{"formula": "ordered CoSbTe0.75S0.25", "sg": "P1, #1", "xc": "PBEsol", "excess enthalpy over a mechanical mixture of P21/c CoSbS and P21/c CoSbTe [meV per atom]": 43.44}